Task: estimate the RPBE//rev-vdW-DF2 result for CH3CC_ads → CH2CC_ads + H_ads on aluminum-terminated NiAl(100) (remark: not checked against measurements).
Answer: ΔE of reaction with adsorbates at infinite separation -0.13 eV

Q: What does LAK with a full core hole on r²SCAN geometries give for an O atom (neighbours In at 2.07 Å (which has 4 O), In at 2.11 Å (5 O), In at 2.14 Å (5 O); 2.1 Å from the defect) at an O vacancy (charge +2; the missing O was bonded to 4 In; nearest metals In at 2.2 Å, In at 2.6 Å, In at 2.7 Å, In at 2.8 Å and In at 3.6 Å) in In2O3 in the amorphous state (remark: such values missed their lab check; a learned potential made the glass; includes a lasting rearrangement of the glass)?
A: The chemical shift of the O K absorption edge onset vs. the same atom with the defect absent is 0.19 eV and the shift of the intensity-weighted mean energy of the O K-edge absorption vs. the same atom with the defect absent is -0.26 eV.

Task: estimate the r²SCAN+rVV10 result for a C atom (bonded to 2 F, and to N and Al of the surface) of intact adsorbed CF2 on bare AlN(10-10) (coverage 1.08 per nm²) (remark: at best metastable, as a reacted form is lower).
Answer: bonded C–F distance 1.39 angstrom, d(C–N_surf) 1.50 angstrom, d(C–Al_surf) 2.14 angstrom and z coordinate relative to the highest non-hydrogen atom of the slab without adsorbate 1.2 angstrom

Task: estimate the r²SCAN+rVV10 on r²SCAN geometries result for cleavage along a (111) plane doped with S at Ir sites in Ir (iridium) (Fm-3m) (S areal density 3.91 nm⁻², i.e. 1 per 4 in-plane primitive cells, uncharged cell, interlayer spacing 2.22 Å at the cut) (remark: not checked against measurements).
Answer: W_sep(with S) − W_sep(pure) per S atom for rigid cleavage -1.73 eV, critical stress σc for rigid cleavage, estimated at the r²SCAN peak-stress opening 35.3 GPa and relative change in maximum cleavage stress with respect to the pristine crystal, estimated at the separation where the r²SCAN traction peaks -21.7 %

Q: What does r²SCAN+rVV10 give for the reaction Si-O + H2S → Si-SH + H-O of one molecule with one Si-O bond in HfSiO4 in the amorphous state (at one 1.63 Å bond chosen for a low-energy saddle point, where the Si under attack has 4 O neighbours and the leaving O has 1 Si and 1 Hf, its other bond lying at 121° to this one) (remark: this method missed its lab check on reaction energies; a learned potential made the glass; other bonds change too; the search is unsure in glasses with a metal)?
A: The reaction free energy (25 °C, 1 bar of each gas) is 0.83 eV, the reaction free energy (400 °C, 1 bar of each gas) is 1.44 eV and the reaction free energy (900 °C, 1 bar of each gas) is 2.19 eV.

Q: What does hybrid DFT (HSE06) give for the O_C–O_C complex in cubic diamond (carbon) (charge +1, spin 1/2, about Cs symmetry, nucleus: C with 3 C at 1.47 to 1.49 Å, with the most spin)?
A: The carbon-13 contact hyperfine coupling is 173 MHz, the dipolar ¹³C hyperfine coupling constant T (A∥ = a_iso + 2T) is 76.6 MHz, the spin-up minus spin-down electron count in the atom's Voronoi cell is 0.650 electrons, the spin-up minus spin-down s occupation in the atom's PAW sphere is 0.038 electrons and the spin-up minus spin-down p occupation in the atom's PAW sphere is 0.419 electrons.

Task: estimate the HISS result for Mg on Si's site next to interstitial Li in alpha-quartz SiO2 (P3221) (net spin 1 μB at charge +2 and 2 μB at charge +1, in a metastable form at charge +1) (remark: it has rearranged away from the named sites; the same atoms are lower as another defect; a lower electronic state was found; such values missed their lab check).
Answer: E(q = +2, Req of q = +1) − E(q = +2, Req of q = +2) 1.99 eV and E(q = +1, Req of q = +2) − E(q = +1, Req of q = +1) 5.46 eV

Task: estimate the HSE06 on r²SCAN geometries result for a Ga atom (bonded to 4 O; 3.79 Å from the defect) at interstitial H (charge -1; as H on metal; nearest metals In at 1.8 Å, Ga at 2.3 Å, Ga at 2.5 Å, In at 3.0 Å and In at 3.1 Å) in amorphous indium-gallium oxide (1:2 In:Ga) (remark: such values missed their lab check; a learned potential made the glass; usually not the lowest form at this charge).
Answer: ⁷¹Ga NMR quadrupolar coupling parameter C_Q -16.6 MHz

Q: What does HSE06 ΔSCF on r²SCAN+rVV10 geometries give for a C atom (in C4H10Al; bonded to 3 H and C; one of 2 alike) of reacted AlEt3 (split into C4H10AlF (with F from the slab, on F) and C2H5 (on Si)) on Si(100)-(2×1), with one F on each dimer atom (coverage 0.85 per nm²) (remark: not checked against measurements; other products may be lower)?
A: The EB(C 1s) − EB(C 1s of C bonded to 3 H and C in gaseous AlEt3) is -0.24 eV.

Task: estimate the DD-PBE0 on HSE06 geometries result for Ga on Al's site next to interstitial O in α-Al2O3 (R-3c) (charge -1, spin 1/2, about C1 symmetry) (remark: this charge is never the stable one).
Answer: total spin-up minus spin-down population of the Al atoms -0.03 electrons, total spin-up minus spin-down population of the Ga atoms 0.00 electrons and total spin-up minus spin-down population of the O atoms 1.02 electrons

Task: estimate the DFT (r2SCAN) result for a Zn atom (bonded to 4 O; 2.66 Å from the defect) at an O vacancy (charge +2; the missing O was bonded to 3 Zn; nearest metals Zn at 2.1 Å, Zn at 2.7 Å, Zn at 2.7 Å, Ga at 3.2 Å and Zn at 3.3 Å) in amorphous gallium-zinc oxide (1:2 Ga:Zn) (remark: not checked against measurements; a learned potential made the glass; includes a lasting rearrangement of the glass; without the cell's charged background, about 0.2 eV higher per unit of positive charge; with the core hole its sign may differ).
Answer: Zn 1s XPS binding energy shift (initial-state approximation) referenced to the mean of all Zn sites in the defect-free film 0.62 eV and defect-induced initial-state shift in the Zn 1s binding energy of the same atom 0.03 eV

Q: What does DFT (r2SCAN) give for P_O in beta-gallium oxide (O site, CN = 3 (Ga), d_avg = 1.91 Å, M = 1 μB (q = +2), 0 μB (q = +1), metastable at q = +1) (remark: one charge is never the lowest (negative U))?
A: The total mass-weighted distortion ΔQ (+2/+1) is 2.85 amu^½ Å and the max. atomic displacement, +2/+1 is 0.18 angstrom.